First-principles data

Compound  Method  Valence offset (film less substrate) [eV]  Conduction offset (film less substrate) [eV]
Fm-3m SrF2(111) on P63mc CdS(10-10)  r²SCAN+rVV10 with HSE06 band edges  -3.65  3.23